DFT results

With PBEsol on HSE06 geometries, we obtain for Ag on Zn's site next to Si on Zn's site in wurtzite ZnO (P63mc) (charge +2, spin 1/2, about C1 symmetry, nucleus: Ag with 3 O at 2.06 to 2.13 Å, part of the defect and with the most spin) (remark: transition-metal guests' couplings missed their lab check; the orbital term is left out, and may be large) an isotropic hyperfine coupling constant of ¹⁰⁷Ag of 23.1 MHz and a ¹⁰⁷Ag dipolar hyperfine coupling T (A∥ = a_iso + 2T) of 20.1 MHz.
With DD-PBE0 on HSE06 geometries, we obtain for silver replacing titanium (AgTi) in rutile titanium dioxide (charge -2, spin 1/2, about C2h symmetry, nucleus: Ag with 6 O at 2.10 to 2.30 Å, part of the defect and with the most spin) (remark: transition-metal guests' couplings missed their lab check; the orbital term is left out, and may be large) an isotropic hyperfine coupling constant of ¹⁰⁷Ag of 67.6 MHz and a ¹⁰⁷Ag dipolar hyperfine coupling T (A∥ = a_iso + 2T) of -31.5 MHz.